Simulation summary

[SevenNet-0 (machine-learned potential)] FeCaO₂Cl (C2/m), (100) facet, 9.4 Å thin film (remark: not the ground state): γ_surf = 0.71 J m-2
[MS1] InPdBa (C2/m), (010) facet, 9.5 Å thin film (remark: doubtful: it includes the strain energy of another functional's geometry): γ_surf = 0.77 J m-2
[DFT-HSE06] MoBaSbO₆ (P312), (11-20) facet, 5.4 Å thin film (remark: doubtful: it includes the strain energy of another functional's geometry): γ_surf = 0.50 J m-2
[DFT-PBEsol] ScZrPSe (R3m), (11-20) surface, 7.3 Å film: γ_surf = 1.46 J m-2
[EAM (force field)] Cu₄AgNi (P-3m1), (11-20) facet, 7.8 Å thin film: γ_surf = 1.46 J m-2
[DFT-HSE06] NbPd4 (I4/m), (100) surface, 9.4 Å film (remark: doubtful: it includes the strain energy of another functional's geometry): γ_surf = 1.94 J m-2
[DFT-PBEsol] Co₅Cr (Cm), (010) facet, 3.7 Å thin film (remark: doubtful): γ_surf = 3.12 J m-2
[SG4] UBC (Cmcm), (100) facet, 3.6 Å thin film (remark: doubtful: it includes the strain energy of another functional's geometry): γ_surf = 2.79 J m-2
[MS0] WZrO₄ (I4₁/amd), (110) facet, 5.2 Å thin film (remark: doubtful: it includes the strain energy of another functional's geometry): γ_surf = 1.27 J m-2
[DFT-PBEsol] CoFe₃Mn (Imm2), (110) facet, 6.0 Å thin film (remark: doubtful): γ_surf = 2.90 J m-2
[MS-B86bl] Ta5Sn (Cmmm), (010) surface, 20.5 Å film (remark: doubtful: it includes the strain energy of another functional's geometry): γ_surf = 3.06 J m-2
[DFT-PBEsol] Hg (P6₃/mmc), (10-11) facet, 10.0 Å thin film: γ_surf = 0.28 J m-2